First-principles data

Q: What does GGA-PBEsol give for the band of the bend of OH bonded to Al and Si (one mode per cell) at the reacting site before the step Al-O-H* + HfCl4 → Al-O-HfCl3* + HCl (earlier: AlMe3 monomer binds at O-H and loses Me as CH4, then H2O replaces the grafted group's Me with OH, releasing CH4 (twice)) on α-cristobalite SiO2(101) with 4.9 single silanols per nm² (1.6 nm² cell) (remark: not checked against measurements; rough, from few k-points)?
A: The infrared intensity (per cell, summed over both in-plane directions) is 90 km/mol.